DFT results

delafossite CuScO2 in R-3m by r2SCAN with independent particles and HSE06's gap -> high-frequency dielectric constant ε_∞ in the independent-particle approximation 4.81, Abbe no. 14.8, spread of the absorption onset energy E_onset between polarisations 0.00 eV, abs. coeff. (589 nm) 0.00 per μm
Cs₂O₂ in Immm by r2SCAN with independent particles and HSE06's gap -> high-frequency dielectric constant ε_∞ in the independent-particle approximation 2.98, Abbe no. 24.9, spread of the absorption onset energy E_onset between polarisations 0.62 eV, theoretical maximum solar cell efficiency for a film 500 nm thick 1.5 %, abs. coeff. (589 nm) 0.00 per μm
Rb₂Br₃ClF₂ in I4mm, gap: HSE06, wavelength: 589, thickness: 500 by r2SCAN with independent particles and HSE06's gap -> high-frequency dielectric constant ε_∞ in the independent-particle approximation 3.11
Ca₂ZnN₂ in I4/mmm by r2SCAN+rVV10 with independent particles and HSE06's gap -> high-frequency dielectric constant ε_∞ in the independent-particle approximation 5.68, spread of the absorption onset energy E_onset between polarisations 0.04 eV, theoretical maximum solar cell efficiency for a film 500 nm thick 6.7 %, abs. coeff. (589 nm) 0.03 per μm
AlGeO3 in P-31m by r2SCAN+rVV10 with independent particles and G0W0's gap -> high-frequency dielectric constant ε_∞ in the independent-particle approximation 2.99
K₂Sb₂B₂O₇ in P3̄m1, gap: HSE06, wavelength: 589, thickness: 500 by r2SCAN+rVV10 with independent particles and HSE06's gap -> high-frequency dielectric constant ε_∞ in the independent-particle approximation 3.76
3R-MoS2 in R3m by r2SCAN+D4 with independent particles and r2SCAN+D4's gap -> high-frequency dielectric constant ε_∞ in the independent-particle approximation 12.84, spread of the absorption onset energy E_onset between polarisations 0.71 eV [expt.: MoS2 (2H, P63/mmc): electronic permittivity 6.25 (along c, infrared reflectivity)]
CaCdPCl in P-3m1 by r2SCAN+rVV10 with independent particles and HSE06's gap -> high-frequency dielectric constant ε_∞ in the independent-particle approximation 6.12, spread of the absorption onset energy E_onset between polarisations 0.57 eV, theoretical maximum solar cell efficiency for a film 500 nm thick 8.9 %, abs. coeff. (589 nm) 0.00 per μm